Computed values

At the HSE06-D3(BJ)//r2SCAN+rVV10 level, the reaction BH3(g) → BH2* + H* (dissociative adsorption; BH2 goes to the Ge atom and H to the Si atom) at the two atoms of one dimer (bare Si and bare Ge) on clean Si(001) 2×1 (in-plane supercell area 2.36 nm²) (remark: not checked against measurements; other bonds change too) shows a reaction energy relative to the separated reactants of -1.89 eV.
At the ωB97M-V//ωB97X-D3(BJ) level, gaseous ZnMe(NEt2) (name: (diethylamido)(methyl)zinc) (remark: not checked against measurements; the ion is at best metastable) shows an electron affinity (adiabatic) of -0.46 eV and a negative-ion vertical detachment energy of 0.58 eV.
At the DFT-r2SCAN level, the fcc Rh(111) / 6 atomic planes of rock-salt TiN(001) / fcc Rh(111) junction (listed from the bottom up, matched at 16:11:16 surface cells, strained by up to 1.6%, each crystal's close-packed rows turned from the last one's by 4° then 4°, the two leads twinned) (remark: an idealized interface) shows a Q_Bader/A of the lower Rh of -3.2 e/nm², a σ_Bader(TiN) of 5.4 e/nm² and a Q_Bader/A of the upper Rh of -2.2 e/nm².
According to r2SCAN with HSE06 band edges, a Fe interstitial defect in monoclinic ZrO2 (P2_1/c, #14) (remark: a lower state may be missing; less sure for a partly filled d or f shell; the host's gap may be too narrow) has an ε(-/0) − Ev of 4.42 eV and an Ec − ε(-/0) of 0.78 eV.
According to HSE06 on r2SCAN geometries, an O atom (bonded to 3 In and 1 Zn; 3.54 Å from the defect) at interstitial H (charge +1; as a hydroxyl; nearest metals Zn at 2.5 Å, In at 2.6 Å, In at 2.6 Å, Zn at 2.6 Å and Zn at 2.9 Å) in amorphous indium zinc oxide with an atomic In:Zn ratio of 1:1 (remark: such values missed their lab check; a learned potential made the glass; includes a lasting rearrangement of the glass) has a ¹⁷O NMR quadrupolar coupling parameter C_Q of 3.04 MHz.
At the DFT-PBEsol level, Ti at the coincidence interface of Cu(111) with Ti-terminated TiN(111) (one solute atom per 0.66 nm², matched at 4:3 surface cells, rotated by 30°, TiN strained by -2.4% and -2.4%) (remark: the same calculation in r2SCAN missed its lab check; an idealized interface, with no sites tried inside the TiN; the conductor would break within itself first) shows an effect of solute on work of separation, per solute atom, Rice-Wang (positive = cohesion-enhancing, negative = embrittling), TiN-side fracture surface carrying the solute of 1.04 eV.
According to B2GP-PLYP-D3(BJ)//ωB97X-D3(BJ), the gas-phase ion-pair formation e⁻ + In(allyl)Me → In(allyl)⁺ + CH3⁻ + e⁻ (remark: not checked against measurements) has an Eth (thermochemical, 0 K) of 7.61 eV.
According to r2SCAN+rVV10, Pt adatom on a free-standing 1T-SnS2 monolayer containing a single top-layer S vacancy (adsorbed from below) has an electrons lost by Pt according to Bader charge analysis of -0.04 e, a local magnetic moment on the Pt atom from Hirshfeld partitioning of 0.00 μ_B, a M_tot of 0 μ_B, a shortest platinum–sulfur distance of 2.27 Å and a shortest platinum–tin distance of 2.60 Å.
At the PBEsol ΔSCF on r2SCAN+rVV10 geometries level, a Ti atom (in C12H33N4Ti; bonded to 4 N, and to O of the surface) of reacted Ti(NEtMe)4 (turned into C12H33N4Ti (with H from the slab, on O)) on low-cristobalite SiO2 (101) facet terminated by single silanols at 4.9/nm² (areal coverage of 0.61 per square nanometer) (remark: its lab check passed, but had no case like this; its calibration, in a metal, may not carry over; other products may be lower; less sure for a transition metal in a compound) shows a BE(Ti 2p3/2) relative to E_vac of the surface prior to adsorption (single-line experimental calibration) of 461.09 eV.
At the ωB97M-V/SMD//B3LYP-D4 level, the reaction intermediate for cleavage of the Zr–O bond in Zr(OH)3-OZr(OH)3 (ZrO2 cluster model) by HCl in aqueous solution (3 further explicit waters, etchant at 1 mol/L, its parts already together, a path on which the metal first binds the new group; at this point: with the bond whole and a new group other than water on the metal) shows a Zr–O(leaving group) Wiberg bond index of 0.47, an IAO atomic charge at the Zr centre of 1.65 e, a leaving O atom charge (IAO) of -0.82 e and a WBI(Zr–Cl, new bond) of 0.56.
According to ωB97X-D3(BJ), gaseous AsOCl2⁻ (singlet, anion of: dichlorooxoarsenic) has a vibrational wavenumber in the harmonic approximation (mode 1 out of 6, lowest first) of 123 cm-1, a vibrational wavenumber in the harmonic approximation (mode 2 out of 6, lowest first) of 206 cm-1, a vibrational wavenumber in the harmonic approximation (mode 3 out of 6, lowest first) of 241 cm-1, a vibrational wavenumber in the harmonic approximation (mode 4 out of 6, lowest first) of 291 cm-1, a vibrational wavenumber in the harmonic approximation (mode 5 out of 6, lowest first) of 328 cm-1 and a vibrational wavenumber in the harmonic approximation (mode 6 out of 6, lowest first) of 996 cm-1.
At the r2SCAN with HSE06 band edges level, Hf at the Mg position in MgAl2O4 spinel (Fd-3m, #227) (remark: a further charge may be stable) shows a most positive stable charge state of 2 e and a minimum stable charge state of 0.00 e.
At the r2SCAN+rVV10 level, Ce at the B position in h-BN (remark: the spin is unsure) shows a number of unpaired electrons per defect of charge +1 of 0.0, a number of unpaired electrons per defect of charge 0 of 1, a number of unpaired electrons per defect of charge -1 of 2, an on-site magnetic moment of Ce in the 0 charge state, integrated over the PAW sphere of 0.92 μ_B and an on-site magnetic moment of Ce in the -1 charge state, integrated over the PAW sphere of 1.14 μ_B.
According to transition-state theory on r2SCAN+rVV10, the reaction Ru(dmbd)(CO)3 → Ru(dmbd)(CO)3* (between the inhibitors; Ru(dmbd)(CO)3 = tricarbonyl(2,3-dimethylbutadiene)ruthenium) at a full inhibitor layer of acetylacetone (enol) (bound by Hacac → C5H7O2* + ½ H2; 2.5 per nm²), less one molecule per cell, on bare ruthenium(0001) (1.57 nm² slab cell, gas phase at 10 Pa) (remark: not checked against measurements; from a constrained structure, not a true saddle; the top may be a constrained point on the way into the layer; with estimated vibrations) has a log₁₀ of the Arrhenius prefactor for the surface reaction starting from the adsorbed state, in s⁻¹, at 250 °C of 13.5 and a log10[k(250 °C)/s⁻¹] for the adsorbed precursor state reacting of 8.0.
According to RPBE//rev-vdW-DF2, scission of a ring bond in cyclo[C(C)CHCHCHCH]*, yielding CHCHCHCHCC*, on Mo(110) (remark: not checked against measurements) has an energy change of the surface reaction, each species adsorbed on its own of -0.54 eV.
At the scalar-relativistic MP2 level, the Se–In pair (neutral atoms, isolated) (lowest state identified, atoms colliding head-on, vs. initial relative kinetic energy) (remark: not checked against measurements) shows a r_min at 1000 eV of 0.659 Å and a r_min at 3000 eV of 0.4679 Å.